* dissociation RuO(Me-amd)* → RuO* + Me-amd* on the Ru(10-15) surface, Me-amd: N,N'-dimethylacetamidinate: RPBE//rev-vdW-DF2 (remark: this method puts whole depositions too far uphill) energy change of the surface reaction, each species adsorbed on its own -0.78 eV